HSE run on Ti3CrC4 (space group #166), neutral V_C defect (next to 6 Ti), 32-atom host supercell, chemical potentials taken from the elemental phases (remark: doubtful: it includes the strain energy of another functional's geometry) finished: defect formation enthalpy ΔHf = 0.91 eV
HSE run on La12Y3In (space group #123), neutral V_La defect (site 4 of 5), 32-atom host supercell, chemical potentials taken from the elemental phases (remark: doubtful: it includes the strain energy of another functional's geometry) finished: defect formation enthalpy ΔHf = 1.62 eV
r²SCAN run on Ga2AlP2As (space group #156), neutral V_Al defect (next to 1 As and 3 P), 36-atom host supercell, chemical potentials taken from the elemental phases finished: defect formation enthalpy ΔHf = 5.05 eV
HSE run on NiCu2Zn3 (space group P-3m1), neutral Zn vacancy (next to 5 Cu and 3 Ni), 36-atom cell, from the pure elements (remark: doubtful: it includes the strain energy of another functional's geometry) finished: defect formation enthalpy ΔHf = 1.53 eV
SevenNet-0 (machine-learned potential) run on Hf2VAuC (space group P4/mmm), neutral V vacancy, 30-atom cell, from the pure elements finished: defect formation enthalpy ΔHf = 1.38 eV
rev-vdW-DF2 run on In3Ga3PSb5 (space group #25), neutral Ga_Sb defect (site 2 of 3), 24-atom host supercell, chemical potentials taken from the elemental phases (remark: doubtful: it includes the strain energy of another functional's geometry) finished: defect formation enthalpy ΔHf = 0.93 eV
r2SCAN+SOC run on HfWC (space group P31m), neutral C vacancy (site 2 of 2), 27-atom cell, from the pure elements (remark: doubtful: it includes the strain energy of another functional's geometry) finished: defect formation enthalpy ΔHf = 2.68 eV
HSE run on La2AgSi (space group P21/m), neutral Ag vacancy, 32-atom cell, from the pure elements (remark: doubtful: it includes the strain energy of another functional's geometry) finished: defect formation enthalpy ΔHf = 0.82 eV
r²SCAN run on CaLaAuGe (space group F-43m), neutral B interstitial, 32-atom cell, from the pure elements finished: defect formation enthalpy ΔHf = 1.80 eV
AM05 run on Pb4Sn3S7 (space group #44), neutral S_Pb defect (site 3 of 4), 28-atom host supercell, chemical potentials taken from the elemental phases (remark: doubtful: it includes the strain energy of another functional's geometry) finished: defect formation enthalpy ΔHf = 2.68 eV
PET-OMAD-S (machine-learned potential) run on La2Rh3GaSi4 (space group P-4m2), neutral Si vacancy (site 2 of 3), 30-atom cell, from the pure elements finished: defect formation enthalpy ΔHf = 1.62 eV
HSE run on Ca2Mg3Au2Ga (space group #8), neutral V_Mg defect (next to 3 Au, 5 Ca and 4 Mg), 48-atom host supercell, chemical potentials taken from the elemental phases (remark: doubtful: it includes the strain energy of another functional's geometry) finished: defect formation enthalpy ΔHf = 1.34 eV
LDA run on La4Zn3Bi8 (space group #42), neutral V_Bi defect (site 2 of 3), 30-atom host supercell, chemical potentials taken from the elemental phases (remark: doubtful: it includes the strain energy of another functional's geometry) finished: defect formation enthalpy ΔHf = 1.62 eV
SevenNet-l3i5 (machine-learned potential) run on CuZnCr4S8 (space group #119), neutral Cu_i defect, 28-atom host supercell, chemical potentials taken from the elemental phases finished: defect formation enthalpy ΔHf = 0.80 eV
GGA-PBEsol run on In7P4Sb3 (space group #1), neutral V_Sb defect (site 1 of 3), 28-atom host supercell, chemical potentials taken from the elemental phases finished: defect formation enthalpy ΔHf = 1.85 eV
HSE run on Au2Zn2Al (space group #13), neutral V_Zn defect (12-fold site), 30-atom host supercell, chemical potentials taken from the elemental phases (remark: doubtful: it includes the strain energy of another functional's geometry) finished: defect formation enthalpy ΔHf = 0.87 eV
r2SCAN+SOC run on Sr8Sb5S (space group I-4), neutral Sr interstitial, 28-atom cell, from the pure elements (remark: doubtful: it includes the strain energy of another functional's geometry) finished: defect formation enthalpy ΔHf = -0.06 eV
GGA-PBEsol run on NaBe4As3 (space group P4/mmm), neutral Be vacancy, 64-atom cell, from the pure elements finished: defect formation enthalpy ΔHf = 0.76 eV
r²SCAN run on GaAlBN3 (space group #36), neutral Al_Ga defect, 24-atom host supercell, chemical potentials taken from the elemental phases finished: defect formation enthalpy ΔHf = -1.99 eV
OFR2 run on CdHg5Te6 (space group #156), neutral V_Hg defect (site 4 of 5), 36-atom host supercell, chemical potentials taken from the elemental phases (remark: doubtful: it includes the strain energy of another functional's geometry) finished: defect formation enthalpy ΔHf = 1.71 eV
HSE run on CdZn3S3Se (space group Cm), neutral S-on-Se antisite, 32-atom cell, from the pure elements finished: defect formation enthalpy ΔHf = -0.10 eV
HSE run on WPt9In2 (space group #123), neutral V_Pt defect (site 2 of 4), 24-atom host supercell, chemical potentials taken from the elemental phases (remark: doubtful: it includes the strain energy of another functional's geometry) finished: defect formation enthalpy ΔHf = 1.01 eV
PET-MAD-S 1.6 (machine-learned potential) run on LaRhPtAl2 (space group #129), neutral V_La defect, 30-atom host supercell, chemical potentials taken from the elemental phases finished: defect formation enthalpy ΔHf = 4.31 eV
optPBE-vdW run on LaZn3Si (space group I4mm), neutral La-on-Zn antisite (4-fold site), 25-atom cell, from the pure elements (remark: doubtful: it includes the strain energy of another functional's geometry) finished: defect formation enthalpy ΔHf = 2.31 eV
r2SCAN-L run on Mg7In2 (space group #162), neutral Mg_In defect, 27-atom cell, In-rich growth conditions (remark: doubtful: it includes the strain energy of another functional's geometry) finished: defect formation enthalpy ΔHf = 0.05 eV
GGA-PBEsol run on Ca6ZrSe8 (space group #225), neutral Zr_Ca defect, 30-atom host supercell, chemical potentials taken from the elemental phases (remark: doubtful) finished: defect formation enthalpy ΔHf = 2.23 eV
SCAN+rVV10 run on ordered SnS0.5Se0.5 (space group #160), neutral S_Sn defect (next to 3 S), 28-atom host supercell, chemical potentials taken from the elemental phases (remark: doubtful: it includes the strain energy of another functional's geometry) finished: defect formation enthalpy ΔHf = 1.01 eV
MACE-MPA-0 (machine-learned potential) run on Sb3AsTe3 (space group C2/m), neutral Sb-on-As antisite, 42-atom cell, from the pure elements (remark: doubtful: it includes the strain energy of another functional's geometry) finished: defect formation enthalpy ΔHf = -0.07 eV
AM05 run on HfZrMoIr (space group F-43m), neutral Hf-on-Ir antisite, 32-atom cell, from the pure elements (remark: doubtful: it includes the strain energy of another functional's geometry) finished: defect formation enthalpy ΔHf = 1.67 eV
r2SCAN+SOC run on Au2Ag2SnBi (space group I4mm), neutral Bi vacancy, 30-atom cell, from the pure elements (remark: doubtful: it includes the strain energy of another functional's geometry) finished: defect formation enthalpy ΔHf = 0.81 eV
LDA run on K2Te5 (space group #12), neutral V_Te defect (4-fold site), 28-atom cell, K-rich growth conditions (remark: doubtful: it includes the strain energy of another functional's geometry) finished: defect formation enthalpy ΔHf = 0.69 eV
PET-OMat-S (machine-learned potential) run on Ga2Al2N3As (space group P1), neutral Al vacancy (site 2 of 4), 32-atom cell, from the pure elements finished: defect formation enthalpy ΔHf = 4.81 eV